| compound | space group | case | functional | DOS within ~0.4 eV of E_F [states/eV per atom] |
|---|---|---|---|---|
| ScNbAs | P4/nmm | tin dopant on a niobium site, 1 in 8 | mBEEF | 0.603 |
| Zr5In2Sn | I4/mcm | - | SG4 | 1.159 |
| Y4Ag | I4/mmm | - | DFT-PBEsol | 1.381 |
| Ag6SnSb | P-6m2 | - | DFT-r2SCAN | 0.259 |